Calculated properties

| compound | symmetry | system | method | remark | result |
|---|---|---|---|---|---|
| zinc blende aluminium phosphide | - | Ge<sub>Al</sub> defect, substituted fraction x = 1/16 | PET-OMat-S (machine-learned potential) | - | energy of substitution 1.40 eV |
| tetragonal tungsten silicide | - | V<sub>W</sub><sup>×</sup> defect, tungsten-rich, 27 atoms/cell | RPBE | doubtful: it includes the strain energy of another functional's geometry | energy of formation 2.97 eV |
| orthorhombic indium(II) sulfide | - | V<sub>In</sub><sup>×</sup> defect, indium-rich, 32 atoms/cell | LDA | doubtful: it includes the strain energy of another functional's geometry | energy of formation 3.44 eV |
| Zn3SSe2 | P3m1 | neutral S vacancy, 24-atom cell | HSE06@PBE | - | calculated largest spacing between adjacent energy levels near the Fermi level 1.745 eV; calculated E<sub>LUMO</sub> − E<sub>HOMO</sub> 1.745 eV |
| CdIn<sub>3</sub> | P6<sub>3</sub>/mmc, #194 | (0001) face, 8.1 Å thick film | PET-OMat-S (machine-learned potential) | - | γ<sub>surf</sub> 0.23 J/m2 |
| Mg<sub>4</sub>P<sub>2</sub>Se | P4/mmm, #123 | V<sub>P</sub><sup>×</sup> defect, 28 atoms/cell | rSCAN | - | mean density of states in a window of roughly ±0.4 eV centred on E<sub>F</sub> 0.203 states/eV per atom |
| SnO2 | - | (110) film, about 7 Å thick, with Hf for the outermost Sn | PBE | - | mean nearest-neighbour distance 1.996 angstrom; z<sub>max</sub> − z<sub>min</sub> of the atomic positions 5.973 angstrom; nearest-neighbor distance between a substituted site and the rest of the film 1.940 angstrom |
| Mn<sub>2</sub>IrAu | P4/mmm, #123 | (110) face, 4.0 Å thick film | PBEsol | not the ground state | mean nearest-neighbour distance 2.645 angstrom; slab thickness d between the centres of the outermost atoms 2.203 angstrom; minimum distance between any two atoms 2.592 angstrom |
| PtNiGeSi | P2<sub>1</sub>/m, #11 | (010) face, 5.4 Å thick film | r²SCAN | - | calculated band gap E<sub>g</sub> 0.00 eV |
| fluorite-type PtIn<sub>2</sub> | - | Ir<sub>Pt</sub> defect, substituted fraction x = 1/8 | PBEsol | - | mean density of states in a window of roughly ±0.4 eV centred on E<sub>F</sub> 0.423 states/eV per atom |
| C<sub>2</sub>Si | P3m1, #156 | (11-20) face, 4.4 Å thick film | non-SCC DFTB (tight binding) | - | γ<sub>surf</sub> 2.28 J/m2 |
| MnAl2Te4 | Fmm2 | Ag substituting for Mn, 1 in 4 | PBEsol | - | energy of substitution -0.05 eV |
| Na<sub>4</sub>Li<sub>2</sub>MnCl<sub>8</sub> | I4/mmm, #139 | - | PBE | - | calculated largest spacing between adjacent energy levels near the Fermi level 2.465 eV; calculated E<sub>LUMO</sub> − E<sub>HOMO</sub> 2.465 eV |
| La<sub>2</sub>Si<sub>3</sub>O<sub>9</sub> | P6<sub>3</sub>/m, #176 | Al<sub>Si</sub> defect, substituted fraction x = 1/6 | MACE-MPA-0 (machine-learned potential) | - | energy of substitution 1.45 eV |
| PAsO<sub>4</sub> | Pnma, #62 | sheet, 2-layer stack | PBE+D3(BJ) | - | cleavage energy E<sub>cl</sub> 0.88 J/m2 |
| ordered Hf<sub>0.5</sub>Ti<sub>0.5</sub>Si<sub>2</sub> | Amm2, #38 | (010) face, 3.6 Å thick film | PBE | - | E<sub>vac</sub> − E<sub>F</sub> 4.51 eV |